{"formula": "dissociation of adsorbed CH₃CH(CH₃)CH₃ into adsorbed CH₃CH(CH₂)CH₃ and an adsorbed H atom on Al-terminated γ-TiAl(110)", "xc": "harmonic transition-state theory on RPBE//rev-vdW-DF2", "remark": "a lower minimum than the products' lies just after the saddle", "log10 of the backward rate constant in s⁻¹ (300 °C, per site at unit coverages)": 1.2}
{"formula": "fragmentation of an isolated Co(CO)₂(NO) molecule into Co(CO)₂⁻ and NO upon electron attachment", "xc": "PBE0-D3(BJ)//ωB97X-D3(BJ)", "remark": "not checked against measurements; a ground state's spin is unsure", "thermochemical threshold energy at 0 K [eV]": 0.92}
{"formula": "a bilayer of α-In2Se3 (fourfold side up) on α-In2Se3 (fourfold side down) sliding from AbBcA BaCcB to AbBcA CbAaC stacking", "case": "under a vertical pressure of 1 GPa, sites lettered from the bottom, anions in capitals", "xc": "LDA", "remark": "not checked against measurements; a layer's own planes slip at some shifts, so it may keep its form only by symmetry; a change to the β form may be easier than sliding", "sliding barrier [meV per unit cell]": 37.48, "sliding barrier per area [meV/Å²]": 2.730}
{"formula": "[HfCl₆]²⁻(aq)", "case": "octahedral, spin multiplicity 1", "xc": "B3LYP-D4/C-PCM with no outer waters", "zero-point energy [kJ/mol]": 15.5, "harmonic wavenumber of the symmetric stretch of the bonds to Hf [cm-1]": 308, "coordination number of Hf": 6}
{"formula": "gas-phase dissociative ionization e⁻ + Ru(acac)2(CO)2 → Ru(acac)2(CO)⁺ + CO + 2 e⁻", "case": "acac: acetylacetonato", "xc": "PBE0-D3(BJ)//ωB97X-D3(BJ)", "remark": "not checked against measurements", "thermochemical threshold energy at 0 K [eV]": 8.55}
{"formula": "gas-phase dissociation Si2H5(NiPr2) → SiH3SiH2NCH(CH3)2 + iPr", "case": "parent molecule: (diisopropylamino)disilane", "xc": "r2SCAN-D4//ωB97X-D3(BJ)", "remark": "not checked against measurements", "bond dissociation energy at 0 K [eV]": 2.96}
{"formula": "bond scission of adsorbed AlH₃Cl that gives AlH₃* and Cl* on molybdenum (110)", "xc": "harmonic transition-state theory on RPBE//rev-vdW-DF2", "log10 of the backward rate constant in s⁻¹ (300 °C, per site at unit coverages)": 5.5}
{"formula": "scandium-doped wurtzite GaN (29.2% of cation sites)", "case": "fully relaxed, single Ga₃₄Sc₁₄N₄₈ SQS, single domain", "xc": "PBEsol", "remark": "not checked against measurements", "piezoelectric constant e33 [C/m²]": 1.54, "piezoelectric constant e31 [C/m²]": -0.52, "piezoelectric constant e15 [C/m²]": -0.26, "piezoelectric constant e31,f of a clamped film [C/m²]": -1.26}